With r2SCAN+rVV10, we obtain for a free-standing (001) film of 6 cation layers cut from monoclinic (P21/c) Hf0.5Zr0.5O2 (Hf and Zr in alternate planes, with 1 H2O taken up on each face per 27 Å² cell) (remark: not checked against measurements; sensitive to the arrangement of H) an average nearest-neighbour bond length in cation plane 1 starting from the higher-vacuum-level face of 2.117 angstrom, an average nearest-neighbour bond length in cation plane 2 starting from the higher-vacuum-level face of 2.132 angstrom, an average nearest-neighbour bond length in cation plane 3 starting from the higher-vacuum-level face of 2.134 angstrom, an average nearest-neighbour bond length in cation plane 4 starting from the higher-vacuum-level face of 2.134 angstrom, an average nearest-neighbour bond length in cation plane 5 starting from the higher-vacuum-level face of 2.132 angstrom and an average nearest-neighbour bond length in cation plane 6 starting from the higher-vacuum-level face of 2.117 angstrom.